Simulation summary

## O3-KCrO2
r2SCAN+U+rVV10 results
mass density: 4.31 g cm⁻³
decomposition energy ΔEd (compound minus competing phases): -84 meV per atom

## Ca1 Mn1 O2 [R-3m]
r2SCAN results
mass density: 4.33 g cm⁻³
decomposition energy ΔEd (compound minus competing phases): 46 meV per atom
cohesive energy: 5.26 eV atom⁻¹

## Cl3 Rb1 V1 [P63/mmc]
r2SCAN results
mass density: 3.12 g cm⁻³
decomposition energy ΔEd (compound minus competing phases): -44 meV per atom
cohesive energy: 3.85 eV atom⁻¹

## RbAgCrO4 [P31c]
r2SCAN results
mass density: 4.01 g cm⁻³
decomposition energy ΔEd (compound minus competing phases): 24 meV per atom
cohesive energy: 4.28 eV atom⁻¹